Computed values

## ScAgSiSn [Pmmm]
PET-OMat-S (machine-learned potential) results
shear modulus (Hill average): 26.19 GPa
Young's modulus (Hill average): 70.50 GPa
Poisson's ratio (Hill average): 0.346
longitudinal speed of sound in a polycrystal: 4.174 km/s
transverse speed of sound in a polycrystal: 2.025 km/s
elastic Debye temperature: 251.8 K

## tetragonal Zr4ZnSn [I422]
PET-OMat-S (machine-learned potential) results
shear modulus (Hill average): 48.10 GPa
Young's modulus (Hill average): 124.4 GPa
elastic constant C11: 150.8 GPa
elastic constant C12: 63.54 GPa
elastic constant C13: 80.03 GPa
elastic constant C33: 154.0 GPa